Simulation summary

Ga8PAs7 [Pmm2], neutral Ga vacancy (site 5 of 5), 32-atom cell, from the pure elements by PBEsol -> ΔEf 3.5 eV
Ag₃Ga₂Zn₃(010) [C2/m], slab thickness = 6.8 Å by HSE06 -> vacuum work function 4.0 eV
AlC₂Ta₂Zr [P6₃/mmc], hafnium substituting for zirconium (Hf(Zr)), on 1 of 8 sublattice sites by HSE06 -> DOS within ~0.4 eV of EF 0.235 states/eV per atom
GaInZn [P1̄] by PBEsol -> DOS within ~0.4 eV of EF 0.344 states/eV per atom
tetragonal lead titanium oxide [P4mm], lutetium substituting for titanium (Lu(Ti)), on 1 of 8 sublattice sites by LDA -> theoretical widest gap in the density of states around EF 1.816 eV, theoretical energy gap between occupied and unoccupied states 0.000 eV
CdLiPSe₄ [I4̄], lead substituting for lithium (Pb(Li)), on 1 of 5 sublattice sites by optB88-vdW -> theoretical widest gap in the density of states around EF 1.528 eV, theoretical energy gap between occupied and unoccupied states 0.000 eV
GaAsO₄ (gallium orthoarsenate) [C222₁], (110)-oriented surface, slab thickness = 15.0 Å by r2SCAN -> nearest-neighbor distance averaged over all atoms 1.713 Å, extent of the slab's atomic coordinates along the surface normal 12.85 Å, shortest interatomic distance 1.660 Å
AuF2 [Cmce], sheet, 4 layers by SOGGA -> vacuum work function 6.2 eV
BaMgAuZn [R3m] by PBEsol -> θD from the mean sound velocity 175.6 K
As₃Rh₄SbZr₄ [P4̄3m] by r2SCAN -> hole eff. mass (directional harmonic avg.) 0.348 m_e, GH 64.91 GPa, aggregate Young's modulus Y (VRH) 171.0 GPa, ZrRhSb–ZrRhAs mixing energy (F4̄3m endmembers as reference) 18.12 meV per atom, Poisson's ratio νH in the Hill approximation 0.318, isotropic aggregate VP 5.484 km/s
Mg₂N₂Zn(110) [I4/mmm], slab thickness = 13.3 Å by LDA -> electron affinity (EA) 3.7 eV
RbSbS2 [P-1], Cl substituting for S (site 1 of 4), 1 in 16 by PBEsol -> net μ_spin per cell 1 μB, largest atomic spin magnetic moment 0.238 μB
CoGa₄IrSc₂ [Amm2] by PBEsol -> DOS within ~0.2 eV of EF 0.686 states/eV per atom, GH 42.91 GPa, aggregate Young's modulus Y (VRH) 115.7 GPa, Poisson's ratio νH in the Hill approximation 0.348, isotropic aggregate VP 4.752 km/s, polycrystalline transverse sound velocity 2.294 km/s
Ni₄RhTa [F4̄3m], neutral vacancy on the tantalum sublattice (V(Ta)), pure-element reservoirs, 24-atom supercell by PBEsol -> ΔEf 5.6 eV
Au₅TiZn₄ [P4/mmm] by r2SCAN (remark: doubtful: two programs disagree under PBEsol) -> net magnetization 0.1 Bohr magnetons per atom
Be₂LiNaSb₂ [P4mm] by PET-OMAD-S (machine-learned potential) -> NaBeSb–LiBeSb mixing energy (P4/nmm endmembers as reference) 19.84 meV per atom
Co₅MoTi₆(001) [Immm], slab thickness = 18.8 Å by BEEF-vdW -> net magnetization 0.1 Bohr magnetons per atom
La₂O₅Te₂Zr₂ [I4/mmm], neutral lanthanum antisite on the zirconium site (La(Zr)), pure-element reservoirs, 33-atom supercell by PBEsol -> ΔEf 0.4 eV
C₆HfTa₅ [P4/mmm], neutral vacancy on the carbon sublattice (V(C)) (site 2 of 4), pure-element reservoirs, 48-atom supercell by r2SCAN -> ΔEf 1.1 eV
Y2CN2O2 [P-3m1], (11-20) surface, 3.7 Å film by optB86b-vdW -> valence band maximum below the vacuum level 5.3 eV
SeTe₂ [P6₃mc], 2D slab, 4-layer stack by PBEsol+D3(BJ)+SOC (remark: doubtful) -> vacuum work function 5.7 eV
D022 vanadium trialuminide [I4/mmm], manganese substituting for aluminum (Mn(Al)) (site 1 of 2), with 16.7% manganese by r2SCAN -> DOS within ~0.4 eV of EF 0.507 states/eV per atom, spin polarization near the Fermi level -17.88 %, net μ_spin per cell 5.965 μB, largest atomic spin magnetic moment 3.730 μB
Tl₃Yb, (111)-cut slab, roughly 8 Å in thickness, outermost Tl sites occupied by Pb by HSEsol (remark: 4f levels left out) -> theoretical band-gap energy 0.0 eV
beta-NaFeO2-type cadmium germanium nitride(010), slab thickness = 10.3 Å by r2SCAN -> electron affinity (EA) 4.6 eV
Mg₃Se₄Sn(100) [I4̄2m], slab thickness = 15.4 Å by r2SCAN -> surface energy σ 0.8 J m⁻²
ZrVMoGa4 [I-4m2] by HSE06 -> DOS within ~0.4 eV of EF 0.393 states/eV per atom, GH 96.06 GPa, aggregate Young's modulus Y (VRH) 239.4 GPa, maximum zone-centre vibrational frequency of the computational cell 294.8 1/cm, Poisson's ratio νH in the Hill approximation 0.246, isotropic aggregate VP 6.028 km/s
FeTaTi₂(110) [P4/mmm], slab thickness = 10.5 Å by r²SCAN+rVV10 -> surface energy σ 2.6 J m⁻²
Fe₃Si (triiron silicide) [Fm3̄m] by PBEsol+DMFT -> max. long-lived d moment (PM state) 2.300 μB, largest instantaneous d-shell magnetic moment 2.578 μB
wolframite-type scandium tantalate, hydrogen substituting for oxygen (H(O)) (next to 2 Sc and 1 Ta), on 1 of 16 sublattice sites by r2SCAN (remark: doubtful: two programs disagree under PBEsol) -> largest atomic spin magnetic moment 0.356 μB
Cd2ZnSeTe2 [I-4m2], (100) surface, 8.8 Å film by PBEsol -> valence band maximum below the vacuum level 5.3 eV
WTi3C4 [I4/mmm], Re substituting for W, 1 in 4 by PBEsol -> ΔE_sub 0.9 eV
pyrite-type lead(IV) oxide by Hartree-Fock -> theoretical widest gap in the density of states around EF 6.915 eV, theoretical energy gap between occupied and unoccupied states 6.915 eV; vs experiment: PbO2 (β, P42/mnm): optical gap = 1.7 eV